r2SCAN-D4//ωB97X-D3(BJ) gives dissociative ionization of gaseous Mo(NH2)3 to Mo(NH2)2⁺ + NH2 + 2e⁻ by electron impact (remark: not checked against measurements) a thermochemical threshold energy at 0 K of 10.24 eV.